| Compound | Functional | Remark | Result |
|---|---|---|---|
| a-Al₀.₆Ta₀.₄O₁.₉ in contact with 4H-SiC | r2SCAN with hybrid band edges | a learned potential made the glass | VBO (4H-SiC − Al₀.₆Ta₀.₄O₁.₉) 2.584 eV |
| crystalline CuRu on amorphous HfO2 with 4.5 O/nm² between them | r2SCAN with HSE06 band edges | a learned potential made the glass; doubtful | hole Schottky barrier 2.639 eV |
| Re on amorphous ZrO2 | r2SCAN with HSE06 band edges | a learned potential made the glass; doubtful | hole Schottky barrier 3.611 eV |
| Al3Sn on amorphous SiO2 | r2SCAN with HSE06 band edges | a learned potential made the glass; doubtful | hole Schottky barrier 5.12 eV |